SnSi4C5 (I-4m2), neutral C vacancy (site 3 of 3), 50-atom cell, from the pure elements; DFT (PBE); E_f: 1.46 eV
ordered K2NaAlAs1.5P0.5 (No. 1), As(Al)^{×} center, 24-atom cell; DFT (PBEsol); calculated max. energy gap near EF: 0.691 eV; calculated ε(lowest unoccupied) − ε(highest occupied): 0.691 eV
vanadium dioxide (VO2) (No. 62), (010)-oriented surface, 7.6 Å film; DFT (PBEsol); magnetic moment per atom: 0.33 μ_B/atom
Bi3Sb3Se3TeS5, isolated sheet; r2SCAN meta-GGA (remark: doubtful: it includes the strain energy of another functional's geometry); formation enthalpy: -0.29 eV/atom
PdSeS(100) surface (No. 29), 5.8 Å film; DFT (PBE) (remark: doubtful: it includes the strain energy of another functional's geometry); surface energy σ: 0.30 J m⁻²
ordered Zr0.5Ti0.5O2 (No. 65); DFT-LDA; cell length a: 6.593 Å; b: 6.654 Å; cell length c: 3.089 Å; ρ: 4.977 g/cm3; ⟨dNN⟩: 1.970 Å; average distance d_avg from Ti to the 6 nearest atoms: 1.964 Å [observed: Zr0.5Ti0.5O2 (orthorhombic, Pbcn): density = 5.15 g/cm³ (theoretical density from unit cell)]
ScCu2 (No. 139), Li(Cu) center, 1 in 18; DFT (PBE); density of states N(E) averaged over approximately EF ± 0.4 eV: 0.418 states/eV per atom
TiVSi4(110) surface (No. 22), 4.0 Å film; AM05 (remark: doubtful: it includes the strain energy of another functional's geometry); surface energy σ: 2.21 J m⁻²
MoSeTe (No. 164); rev-vdW-DF2; cell length a: 3.418 Å; cell length c: 13.55 Å
FeNiB2 (Pmn21), (100) surface, 4.6 Å film; DFT (PBE) (remark: doubtful: it includes the strain energy of another functional's geometry); surface energy σ: 2.96 J m⁻²
LaAlO3 (I4/mcm), neutral F interstitial, 40-atom cell, from the pure elements; SevenNet-0 (machine-learned potential); E_f: 1.08 eV
Ge6SiC (No. 156), Ga(Si) center, 1 in 4; r2SCAN meta-GGA; density of states N(E) averaged over approximately EF ± 0.4 eV: 0.119 states/eV per atom
ordered In0.5Al0.5Sb(11-20) surface (No. 156), 4.5 Å film; r²SCAN+D4; electron affinity: 3.72 eV
MgCdSn2O6 (R3), neutral O interstitial, 40-atom cell; DFT (PBE); largest displacement of a host atom: 0.785 Å
ordered WSe1.25Te0.75 (No. 1), Se(Te)^{×} center (site 1 of 3), 24-atom cell; DFT-LDA; calculated max. energy gap near EF: 0.866 eV; calculated ε(lowest unoccupied) − ε(highest occupied): 0.866 eV
Pt2Ga3 (P-3m1), Au substituting for Pt, 1 in 12; DFT (PBE); density of states N(E) averaged over approximately EF ± 0.4 eV: 0.222 states/eV per atom
L10 AuCu(110) surface (No. 123), 10.1 Å film; DFT (PBEsol); density of states N(E) averaged over approximately EF ± 0.2 eV: 0.304 states/eV per atom
ordered Hg0.5Zn0.5Te(11-20) surface (No. 160), 8.8 Å film; HSE06 hybrid DFT; calculated minimum direct band gap: 1.896 eV
GaAlNAs (P3m1), C substituting for N, 25% C; DFT (PBEsol); cell length a: 3.505 Å; cell length c: 6.135 Å; ⟨d⟩ from the doped site to its 4 NNs: 2.019 Å; ΔV/V (per-atom volumes): -0.941 %
gallium nitride (GaN), (110) slab, about 11 Å thick, with B for the outermost Ga; PBE0@PBE; calculated minimum direct band gap: 3.606 eV
B32 LiCd(111) surface, 11.6 Å film; WC (remark: doubtful: it includes the strain energy of another functional's geometry); surface energy σ: 0.67 J m⁻²
TiSn2S6 (No. 12), isolated sheet, 1 layer; PBE+D3(BJ); ⟨dNN⟩: 2.503 Å; height difference Δz between the highest and lowest atoms: 2.981 Å; cell length a: 3.568 Å; b: 18.75 Å
Cu4OSe (P-43m), (110) surface, 13.2 Å film; PBEsol+D3; E_vac − E_VBM: 4.96 eV
CsRbSnBr4Cl2 (No. 119); DFT-LDA (remark: doubtful); mh* (harmonic average over directions): 0.893 m₀